DFT results

crystal, symmetry, lab value, method, remark, formation energy [eV per atom]
monoclinic lead oxalate (PbC2O4), C2/c, PbC2O4 (P-1): formation enthalpy = -851.4 kJ/mol (298 K), rev-vdW-DF2, -, -1.32
monoclinic Ag5Te2Cl, C2/m, -, rSCAN, doubtful: it includes the strain energy of another functional's geometry, -0.17
hexagonal NiCuIn2, P-6m2, -, BEEF-vdW, -, 0.14
Cu2ZnSiTe3S, Pc, -, HSE06, -, -0.37
tetragonal TiW2Al5, P4/mmm, -, HSE06, doubtful: it includes the strain energy of another functional's geometry, -0.19
Sc4YN5, I4/m, -, MACE-MPA-0 (machine-learned potential), -, -1.88
orthorhombic tritungsten carbide (W3C), Pnma, -, r2SCAN, -, 0.16
tetragonal Co2ZrSi2, I4/mmm, -, RPA@r²SCAN, -, -0.70